Simulation summary

compound & case & method & remark & stable charge state across the InP band gap [e] \\
\hline
an In dangling bond (backed by two P and one O) near the interface of Al2O3 on In-terminated InP(001) & 0.3 Å into the InP from interface 2, the lower cation-terminated (001) face of InP against Al2O3 & HSE06 & one site in one model; shallow levels aren't counted; the defect moves or rebonds away from this site & 1 \\